Computed values

compound, symmetry, system, functional, remark, result
rocksalt MgO, -, "fluorine substitutional on oxygen (F_O), q = +1, defect density 1×10²⁰ cm⁻³, without phonon-carrier scattering", HSE06 (partly with r2SCAN force constants) + T-matrix and Boltzmann transport, the same calculation in r2SCAN missed its lab check on dopants that give free carriers, LTC at 300 K with the defect modelled solely by its mass difference ΔM 54.7 W/mK
wurtzite OZn, "P6₃mc, hexagonal", "yttrium substitutional on zinc (Y_Zn), defects of charge +1, no scattering by free electrons or holes, mean over crystal directions", PBEsol (partly with r2SCAN force constants) + T-matrix and Boltzmann transport, the same calculation in r2SCAN missed its lab check on dopants that give free carriers; the defect's scattering is probably a little low, "lattice thermal conductivity at 300 K for a defect concentration of 1 × 10¹⁷ cm⁻³ 46.3 W/mK; 300 K lattice thermal conductivity at a defect density of 1E18 cm-3 45.8 W/mK; 300 K lattice thermal conductivity at a defect density of 1E19 cm-3 42.6 W/mK; κph (T = 300 K, N_def = 1 × 10²⁰ cm⁻³) 31.3 W/mK; κL at 300 K with 1 × 10²¹ defects/cm³ 14.4 W/mK"
C, Fd-3m, "In on C's site, charge +1, 2 unpaired electrons, no free-carrier scattering, 1e20 defects/cm³", PBEsol (partly with r2SCAN force constants) + T-matrix and Boltzmann transport, "the same calculation in r2SCAN missed its lab check on dopants that give free carriers; leaves out scattering by the defect's spin or reorientation; rough, as its spin state depends on the k-points", "LTC at 300 K with the defect modelled solely by its mass difference ΔM 532 W/mK; κL (300 K, defect IFC perturbation only) 485 W/mK"
w-AlN, -, "interstitial boron atom (Bᵢ), q = +1, defect density 1×10²⁰ cm⁻³, without phonon-carrier scattering", HSE06 (partly with r2SCAN force constants) + T-matrix and Boltzmann transport, the same calculation in r2SCAN missed its lab check on dopants that give free carriers; the defect's scattering is probably a little low, lattice thermal conductivity perpendicular to the c axis at 300 K 164 W/mK; c-axis lattice thermal conductivity κL at 300 K 152 W/mK
ZnInGaO4, R3m, "Sb on Zn's site, ordered model, charge +3, no free-carrier scattering, 1e20 defects/cm³, averaged over directions", HSE06 (partly with r2SCAN force constants) + T-matrix and Boltzmann transport, "the same calculation in r2SCAN missed its lab check on dopants that give free carriers; the defect's scattering is probably a little low; the real, disordered material conducts heat much less well", "κL (300 K, defect IFC perturbation only) 19.0 W/mK"
monoclinic Ga₂O₃, -, "arsenic substitutional on oxygen (As_O), O site with CN = 3 (two neighbors are tetrahedral Ga), charge state +1, carrier scattering omitted, defect density 1E20/cm3, direction-averaged", HSE06 (partly with r2SCAN force constants) + T-matrix and Boltzmann transport, the same calculation in r2SCAN missed its lab check on dopants that give free carriers; the defect's scattering is probably a little low, lattice contribution to thermal conductivity at 300 K including boundary scattering with Lb = 20 nm 4.64 W/mK; lattice contribution to thermal conductivity at 300 K including boundary scattering with Lb = 100 nm 6.94 W/mK; lattice contribution to thermal conductivity at 300 K including boundary scattering with Lb = 1000 nm 10.2 W/mK
cubic BAs, F-43m, "vacancy on B's site, charge -3, no free-carrier scattering", r2SCAN + T-matrix and Boltzmann transport, this method missed its lab check on dopants that give free carriers; a lower structure may have been missed; this charge state may not be the stable one, "lattice thermal conductivity at 300 K for a defect concentration of 1 × 10¹⁷ cm⁻³ 1400 W/mK; 300 K lattice thermal conductivity at a defect density of 1E18 cm-3 1080 W/mK; 300 K lattice thermal conductivity at a defect density of 1E19 cm-3 399 W/mK; κph (T = 300 K, N_def = 1 × 10²⁰ cm⁻³) 113 W/mK; κL at 300 K with 1 × 10²¹ defects/cm³ 41.0 W/mK"
3C-CSi, -, "iodine substitutional on carbon (I_C), q = +3, defect density 1×10²⁰ cm⁻³, without phonon-carrier scattering", PBEsol (partly with r2SCAN force constants) + T-matrix and Boltzmann transport, "the same calculation in r2SCAN missed its lab check on dopants that give free carriers; may not be converged in the phonon mesh; from a small supercell, whose images affect the defect strongly", LTC at 300 K with the defect modelled solely by its mass difference ΔM 176 W/mK